First-principles data

Sn5SiGe6 (P31m) / GFN1-xTB (tight binding) / average volume per atom 27 Å^3/atom
B20 RhSi (P213), neutral Si monovacancy, 32-atom cell, Si-rich growth conditions / DFT (r2SCAN) / ΔE_f 1.9 eV
B2PN, two-dimensional (2D) nanosheet / PBE+D4 / CBM depth below vacuum 3.3 eV
Ga3InTe2Se2 (P3m1), As on the Se site (site 1 of 2), x_As = 25% / DFT (LDA) (remark: doubtful) / total magnetic moment per cell 0.001 μ_B / maximum local spin moment 0.000 μ_B